Relaxed structures from a DFT study of interstitial O next to interstitial O in SiGe (F-43m); an ordered alloy

They can include metastable forms, forms that only their symmetry keeps from distorting, and reference structures, such as a clean host or a free molecule. Many lattices were held, and may come from another functional. Learned potentials proposed many of the starting structures, and made any amorphous part.

A supercell with the defect (32 Ge, 2 O and 32 Si atoms), relaxed in r2SCAN:
66
Lattice="-0.0001 0 -11.0936 11.0935 0 0.0001 0 -11.0935 0" pbc="T T T"
Ge 11.054 -10.93 -10.927
Si 6.921 -4.146 -9.769
Si 6.932 -9.711 -9.71
Si 4.162 -6.928 -9.726
Si 9.72 -6.939 -9.72
Si 1.393 -4.155 -9.709
Si 4.161 -1.391 -9.71
Si 9.696 -1.375 -9.69
Si 1.404 -9.608 -9.613
Ge 8.257 -5.568 -8.411
Ge 5.603 -2.756 -8.361
Ge 5.529 -8.335 -8.334
Ge 2.794 -5.536 -8.333
Ge 11.086 -2.785 -8.329
Ge 2.767 -0.009 -8.317
Ge 8.312 -0.002 -8.306
Ge 0.008 -8.256 -8.245
Si 9.596 -4.166 -7.055
Si 6.936 -6.963 -6.965
Si 4.262 -4.181 -7.018
Si 4.158 -9.726 -6.935
Si 9.723 -9.727 -6.927
Si 1.434 -6.89 -6.882
Si 1.394 -1.416 -6.937
Si 6.933 -1.381 -6.914
Ge 10.804 -5.71 -5.72
Ge 2.914 -2.787 -5.685
Ge 8.263 -8.407 -5.566
Ge 5.578 -5.576 -5.566
Ge 8.319 -2.794 -5.553
Ge 2.794 -8.344 -5.53
Ge 0.022 -0.022 -5.537
Ge 5.524 -0.019 -5.522
O 0.24 -4.47 -4.505
Si 4.246 -7.01 -4.172
Si 9.607 -7.044 -4.169
Si 6.93 -4.169 -4.169
Si 4.139 -1.402 -4.157
Si 9.693 -1.383 -4.171
Si 6.914 -9.752 -4.15
Si 1.391 -9.717 -4.149
Si 1.758 -4.09 -4.105
O 1.545 -2.918 -3.012
Ge 5.594 -8.353 -2.754
Ge 11.087 -8.332 -2.781
Ge 2.887 -5.676 -2.79
Ge 8.325 -5.552 -2.792
Ge 5.54 -2.785 -2.78
Ge 8.318 -0.009 -2.776
Ge 2.755 -0.007 -2.741
Ge 10.951 -2.455 -2.452
Si 4.165 -9.708 -1.39
Si 9.692 -9.697 -1.382
Si 1.399 -6.946 -1.413
Si 6.932 -6.912 -1.382
Si 4.136 -4.164 -1.406
Si 9.719 -4.188 -1.384
Si 6.93 -1.396 -1.395
Si 1.357 -1.168 -1.158
Ge 2.777 -8.316 -0.005
Ge 8.312 -8.312 -0.002
Ge 0.031 -5.557 -0.006
Ge 5.523 -5.521 -0.022
Ge 2.756 -2.755 -0.002
Ge 8.34 -2.775 -0.018
Ge 5.549 -0.007 -0.003

A supercell with the defect (32 Ge, 2 O and 32 Si atoms), relaxed in HSE06:
66
Lattice="-0.0001 0 -11.0936 11.0935 0 0.0001 0 -11.0935 0" pbc="T T T"
Ge 11.054 -10.933 -10.929
Si 6.922 -4.147 -9.768
Si 6.931 -9.711 -9.71
Si 4.16 -6.93 -9.725
Si 9.718 -6.938 -9.721
Si 1.391 -4.155 -9.71
Si 4.16 -1.392 -9.711
Si 9.695 -1.375 -9.691
Si 1.402 -9.608 -9.614
Ge 8.258 -5.567 -8.408
Ge 5.604 -2.757 -8.361
Ge 5.53 -8.334 -8.333
Ge 2.791 -5.537 -8.333
Ge 11.086 -2.784 -8.329
Ge 2.767 -0.009 -8.319
Ge 8.312 -0.002 -8.308
Ge 0.007 -8.256 -8.247
Si 9.599 -4.165 -7.053
Si 6.935 -6.96 -6.963
Si 4.261 -4.181 -7.019
Si 4.156 -9.725 -6.936
Si 9.72 -9.725 -6.929
Si 1.429 -6.889 -6.884
Si 1.393 -1.412 -6.939
Si 6.933 -1.381 -6.916
Ge 10.809 -5.704 -5.711
Ge 2.915 -2.783 -5.686
Ge 8.261 -8.406 -5.567
Ge 5.575 -5.574 -5.563
Ge 8.319 -2.794 -5.553
Ge 2.791 -8.343 -5.533
Ge 0.02 -0.019 -5.54
Ge 5.525 -0.018 -5.524
O 0.257 -4.483 -4.503
Si 6.915 -9.752 -4.15
Si 1.389 -9.716 -4.151
Si 4.245 -7.012 -4.173
Si 9.605 -7.043 -4.169
Si 6.929 -4.168 -4.168
Si 4.14 -1.401 -4.158
Si 9.693 -1.383 -4.172
Si 1.768 -4.09 -4.1
O 1.542 -2.921 -3.009
Ge 5.595 -8.354 -2.755
Ge 11.087 -8.332 -2.781
Ge 2.893 -5.678 -2.784
Ge 8.323 -5.552 -2.791
Ge 5.541 -2.784 -2.779
Ge 8.319 -0.01 -2.776
Ge 2.755 -0.007 -2.744
Ge 10.957 -2.459 -2.458
Si 4.164 -9.708 -1.392
Si 9.693 -9.698 -1.382
Si 1.397 -6.945 -1.412
Si 6.931 -6.913 -1.382
Si 4.14 -4.165 -1.403
Si 9.716 -4.186 -1.384
Si 6.93 -1.394 -1.395
Si 1.356 -1.17 -1.162
Ge 2.775 -8.318 -0.005
Ge 8.312 -8.314 -0.003
Ge 0.029 -5.556 -0.005
Ge 5.524 -5.525 -0.018
Ge 2.756 -2.757 -0.003
Ge 8.338 -2.774 -0.017
Ge 5.547 -0.006 -0.002

A supercell with the defect (32 Ge, 2 O and 32 Si atoms), relaxed in PBEsol:
66
Lattice="-0.0001 0 -11.0936 11.0935 0 0.0001 0 -11.0935 0" pbc="T T T"
Ge 11.054 -10.925 -10.921
Si 6.923 -4.143 -9.775
Si 6.932 -9.711 -9.71
Si 4.164 -6.93 -9.727
Si 9.721 -6.944 -9.718
Si 1.393 -4.155 -9.708
Si 4.16 -1.394 -9.713
Si 9.696 -1.376 -9.694
Si 1.405 -9.598 -9.605
Ge 8.253 -5.571 -8.415
Ge 5.611 -2.751 -8.364
Ge 5.53 -8.334 -8.333
Ge 2.797 -5.536 -8.335
Ge 11.086 -2.782 -8.332
Ge 2.767 -0.012 -8.322
Ge 8.314 -0.001 -8.309
Ge 0.014 -8.241 -8.229
Si 9.594 -4.164 -7.062
Si 6.935 -6.961 -6.962
Si 4.271 -4.183 -7.025
Si 4.157 -9.729 -6.939
Si 9.724 -9.725 -6.93
Si 1.442 -6.871 -6.864
Si 1.389 -1.41 -6.94
Si 6.934 -1.377 -6.913
Ge 10.803 -5.694 -5.706
Ge 2.911 -2.789 -5.698
Ge 8.26 -8.411 -5.569
Ge 5.575 -5.575 -5.561
Ge 8.317 -2.797 -5.557
Ge 2.795 -8.349 -5.532
Ge 0.019 -0.018 -5.538
Ge 5.52 -0.022 -5.521
O 0.204 -4.437 -4.474
Si 4.247 -7.017 -4.173
Si 9.605 -7.049 -4.167
Si 6.929 -4.169 -4.168
Si 4.131 -1.41 -4.16
Si 9.692 -1.388 -4.176
Si 6.913 -9.755 -4.148
Si 1.391 -9.718 -4.148
Si 1.755 -4.09 -4.105
O 1.574 -2.892 -3.006
Ge 11.087 -8.335 -2.779
Ge 2.879 -5.688 -2.792
Ge 8.324 -5.555 -2.793
Ge 5.538 -2.787 -2.781
Ge 8.319 -0.017 -2.778
Ge 5.598 -8.354 -2.75
Ge 2.757 -0.011 -2.744
Ge 10.952 -2.458 -2.456
Si 4.166 -9.71 -1.394
Si 9.691 -9.704 -1.386
Si 1.396 -6.952 -1.408
Si 6.932 -6.911 -1.378
Si 4.129 -4.169 -1.415
Si 9.726 -4.199 -1.39
Si 6.929 -1.398 -1.396
Si 1.362 -1.169 -1.156
Ge 2.78 -8.32 -0.006
Ge 8.314 -8.317 -0.004
Ge 0.032 -5.562 0.001
Ge 5.519 -5.52 -0.024
Ge 2.758 -2.762 -0.006
Ge 8.348 -2.778 -0.027
Ge 5.549 -0.008 -0.003

A supercell with the defect (32 Ge, 2 O and 32 Si atoms), relaxed in RPBE:
66
Lattice="-0.0001 0 -11.0936 11.0935 0 0.0001 0 -11.0935 0" pbc="T T T"
Ge 11.049 -10.921 -10.918
Si 6.92 -4.143 -9.776
Si 6.933 -9.711 -9.71
Si 4.163 -6.932 -9.727
Si 9.722 -6.943 -9.719
Si 1.394 -4.155 -9.709
Si 4.162 -1.394 -9.711
Si 9.694 -1.378 -9.694
Si 1.406 -9.598 -9.603
Ge 8.251 -5.571 -8.418
Ge 5.612 -2.75 -8.363
Ge 5.53 -8.334 -8.334
Ge 2.797 -5.535 -8.336
Ge 11.086 -2.782 -8.332
Ge 2.766 -0.012 -8.322
Ge 8.315 -0.001 -8.309
Ge 0.014 -8.24 -8.23
Si 9.592 -4.164 -7.065
Si 6.936 -6.962 -6.963
Si 4.272 -4.185 -7.026
Si 4.158 -9.729 -6.94
Si 9.726 -9.725 -6.93
Si 1.446 -6.873 -6.865
Si 1.39 -1.411 -6.94
Si 6.936 -1.377 -6.912
Ge 10.799 -5.704 -5.715
Ge 2.91 -2.791 -5.7
Ge 8.258 -8.413 -5.57
Ge 5.577 -5.576 -5.562
Ge 8.319 -2.796 -5.556
Ge 2.796 -8.35 -5.532
Ge 0.021 -0.019 -5.538
Ge 5.519 -0.022 -5.523
O 0.196 -4.437 -4.472
Si 9.603 -7.053 -4.168
Si 4.25 -7.019 -4.175
Si 6.929 -4.169 -4.168
Si 4.131 -1.409 -4.162
Si 9.693 -1.387 -4.176
Si 6.912 -9.757 -4.149
Si 1.392 -9.718 -4.148
Si 1.751 -4.091 -4.106
O 1.584 -2.895 -2.999
Ge 11.087 -8.335 -2.78
Ge 2.88 -5.691 -2.795
Ge 8.325 -5.554 -2.794
Ge 5.537 -2.786 -2.781
Ge 8.318 -0.016 -2.779
Ge 5.601 -8.354 -2.749
Ge 2.759 -0.008 -2.743
Ge 10.949 -2.448 -2.445
Si 4.168 -9.709 -1.393
Si 9.691 -9.703 -1.386
Si 1.396 -6.951 -1.41
Si 6.935 -6.91 -1.378
Si 4.129 -4.17 -1.415
Si 9.723 -4.196 -1.388
Si 6.928 -1.399 -1.396
Si 1.364 -1.16 -1.147
Ge 2.778 -8.321 -0.006
Ge 8.314 -8.316 -0.003
Ge 0.033 -5.56 -0.002
Ge 5.518 -5.522 -0.025
Ge 2.76 -2.761 -0.004
Ge 8.344 -2.778 -0.025
Ge 5.549 -0.007 -0.002
